Computed values

HISS + transition-state theory with a kT/h prefactor gives a near-interface Si dangling bond with two O and one Si back-bonds at SiO2 on Si(001) (model 2) (0.9 Å into the amorphous SiO2 from interface 1, total charge 0, reaction: Si-Cl + H2O → Si-OH + HCl) (remark: one path at one site in one model; not checked against measurements) a common logarithm of the forward rate coefficient in s⁻¹, with zero-point correction, at 125 °C of -5.9, a common logarithm of the forward rate coefficient in s⁻¹, with zero-point correction, at 400 °C of 2.0, a base-10 logarithm of the reverse rate constant (s⁻¹) including zero-point energy at 125 °C of -10.2 and a base-10 logarithm of the reverse rate constant (s⁻¹) including zero-point energy at 400 °C of -0.5. r2SCAN + transition-state theory with a kT/h prefactor gives a Si dangling bond bonded to three C atoms near the interface between nitrided SiO2 and the polar faces of 4H-SiC (0.7 Å into the 4H-SiC from interface 1, the Si face, (0001), of 4H-SiC against nitrided SiO2, total charge 0, reaction: Si-H + HF → Si-F + H2) (remark: one path at one site in one model; not checked against measurements) a common logarithm of the forward rate coefficient in s⁻¹, with zero-point correction, at 125 °C of -6.6 and a common logarithm of the forward rate coefficient in s⁻¹, with zero-point correction, at 400 °C of 1.6. RPBE + transition-state theory with a kT/h prefactor predicts that a near-interface Ga dangling bond with three N back-bonds at SiO2 on both polar faces of Al0.25Ga0.75N (0.6 Å into the Al0.25Ga0.75N from interface 1, the metal face, (0001), of Al0.25Ga0.75N against SiO2, total charge 0, reaction: among the atoms of Ga-H + HF, a step that breaks Ga-H and O-H and forms Al-F, Ga-O, Ga-O and H-H) (remark: one path at one site in one model; a more direct path may be much lower; may include a change elsewhere in the stack; more than one step, with one saddle converged; not checked against measurements) has a common logarithm of the forward rate coefficient in s⁻¹, with zero-point correction, at 125 °C of 3.7, a common logarithm of the forward rate coefficient in s⁻¹, with zero-point correction, at 400 °C of 7.7, a base-10 logarithm of the reverse rate constant (s⁻¹) including zero-point energy at 125 °C of 7.0 and a base-10 logarithm of the reverse rate constant (s⁻¹) including zero-point energy at 400 °C of 9.6. r2SCAN+rVV10 + transition-state theory with a kT/h prefactor predicts that oxygen vacancy near the HfO2/Ge(001) interface (0.4 Å into the amorphous HfO2 from interface 1, the upper (001) face of Ge against HfO2, total charge 0, reaction: the O vacancy + H2 → 2 H on its cations) (remark: one path at one site in one model; the bonds that change differ from those named; not checked against measurements) has a common logarithm of the forward rate coefficient in s⁻¹, with zero-point correction, at 125 °C of -3.2, a common logarithm of the forward rate coefficient in s⁻¹, with zero-point correction, at 400 °C of 3.6, a base-10 logarithm of the reverse rate constant (s⁻¹) including zero-point energy at 125 °C of -9.2 and a base-10 logarithm of the reverse rate constant (s⁻¹) including zero-point energy at 400 °C of 0.0. RPBE + transition-state theory with a kT/h prefactor predicts that a near-interface Ga dangling bond with three N back-bonds at SiO2 on both polar faces of GaN (0.7 Å into the GaN from interface 1, the Ga face, (0001), of GaN against SiO2, total charge 0, reaction: among the atoms of Ga-H + H2O, a step that breaks Ga-H and O-H and forms Ga-O, Ga-H and H-H) (remark: one path at one site in one model; a more direct path may be much lower; not checked against measurements) has a common logarithm of the forward rate coefficient in s⁻¹, with zero-point correction, at 125 °C of 1.8 and a common logarithm of the forward rate coefficient in s⁻¹, with zero-point correction, at 400 °C of 6.6. HSE06 + transition-state theory with a kT/h prefactor predicts that a Si dangling bond (backed by two Si and one Ge, a model of the Pb1 centre) near the interface of SiO2/Si0.75Ge0.25(001) interface with the Si0.75Ge0.25 strained to Si (1.0 Å into the Si0.75Ge0.25 from interface 1, total charge 0, reaction: Si-H + HCl → Si-Cl + H2) (remark: one path at one site in one model; not checked against measurements) has a common logarithm of the forward rate coefficient in s⁻¹, with zero-point correction, at 125 °C of -1.5, a common logarithm of the forward rate coefficient in s⁻¹, with zero-point correction, at 400 °C of 4.6, a base-10 logarithm of the reverse rate constant (s⁻¹) including zero-point energy at 125 °C of 1.6 and a base-10 logarithm of the reverse rate constant (s⁻¹) including zero-point energy at 400 °C of 6.5. HSE06+D3(BJ) + transition-state theory with a kT/h prefactor gives an O(Al)2 dangling-bond defect near the a-Al2O3/ML-MoS2 interface (2.1 Å into the amorphous Al2O3 from interface 2, total charge 0, reaction: O-H → bare O + H on a nearby anion) (remark: one path at one site in one model; not checked against measurements) a common logarithm of the forward rate coefficient in s⁻¹, with zero-point correction, at 125 °C of -3.6, a common logarithm of the forward rate coefficient in s⁻¹, with zero-point correction, at 400 °C of 3.4, a base-10 logarithm of the reverse rate constant (s⁻¹) including zero-point energy at 125 °C of 9.3 and a base-10 logarithm of the reverse rate constant (s⁻¹) including zero-point energy at 400 °C of 11.0. HISS + transition-state theory with a kT/h prefactor gives a regular Sn-O bond near the interface of amorphous SiO2 on rutile SnO2(101) (0.8 Å into the rutile SnO2 from interface 1, total charge 0, reaction: Sn-O + H2 → Sn-H + H-O) (remark: one path at one site in one model; the bonds that change differ from those named; not checked against measurements) a common logarithm of the forward rate coefficient in s⁻¹, with zero-point correction, at 125 °C of 4.0, a common logarithm of the forward rate coefficient in s⁻¹, with zero-point correction, at 400 °C of 7.8, a base-10 logarithm of the reverse rate constant (s⁻¹) including zero-point energy at 125 °C of -7.5 and a base-10 logarithm of the reverse rate constant (s⁻¹) including zero-point energy at 400 °C of 1.1.